Computed values

With r²SCAN, we obtain for Y2Ni3IrGa4 (space group No. 115) a plasma energy ħω_p of 4.51 eV, a Fermi-surface rms average of vF of 4.61 ×10⁵ m/s, a ρ0 × λ of 11.9 ×10⁻¹⁶ Ω m², a smallest principal plasma frequency of 3.61 eV, a largest principal plasma frequency of 4.90 eV and a ρλ product along the best axis of 9.87 ×10⁻¹⁶ Ω m².
Calculations on Rb2TbBiSe4 (space group P2/m) with r2SCAN+rVV10 yield an a-axis hole effective mass of 0.36 m_e, a hole eff. mass (b direction) of 2.1 m_e and an effective hole mass along the ab-plane normal of 5.2 m_e.
With r²SCAN, we obtain for La2Rh4Ga3Sn (space group No. 115) a width of the hyperbolic region of 0.00 eV and a mean interband ε″ (800–2500 nm) of 41.
Calculations on Dy3Al2 (space group No. 136) with r²SCAN yield a formation enthalpy of -0.39 eV per atom.
With r2SCAN+U, we obtain for MnTaO4 (space group No. 2) a VB1–VB2 splitting in the spin channel of the VBM of 0.15 eV.
With r²SCAN, we obtain for BaPtSnGe2 (space group I4mm) (remark: metallic, and in good metals electrons carry most of the heat) a κe (Wiedemann–Franz, 300 K) of 41 W/m·K, a bulk-to-shear modulus ratio of 2.10, a longitudinal wave speed cL of 3.92 km/s, a transverse elastic wave velocity vt of 2.11 km/s, an average sound speed v_avg of 2.36 km/s, a T_Debye of 245 K and a minimum lattice thermal conductivity κ_min of 0.55 W/m·K.
Calculations on CsCu2I2Br (space group P21/m) with r2SCAN+rVV10 yield a Br 4p orbital occupancy per atom of 5.5 and an occupied Br 4p band centre relative to the VBM of -4.07 eV.
Calculations on Cu4Au3Zn (space group No. 71) with r²SCAN yield a real relative permittivity (n² − k²) at 633 nm of -13 and an ε″(633 nm) of 7.2.